First-principles data

amorphous InGaZnO_x (In/Ga/Zn molar ratio 1/1/4), In atom (bonded to 5 O at 2.10 to 2.24 Å), defect-free, quenched sample 6 / r²SCAN with semicore states (remark: such values missed their lab check, which had only other elements; a learned potential made the glass) / quadrupole coupling C_Q of ¹¹⁵In: -117 MHz
reaction Al(N(CH3)2)F2* → Al(N(CH3)2)F* + F* on Al-terminated D023-ZrAl3(110) / RPBE//rev-vdW-DF2 / activation barrier from the adsorbed reactant: 0.41 eV / energy of the transition state relative to the gas-phase reactant: -1.27 eV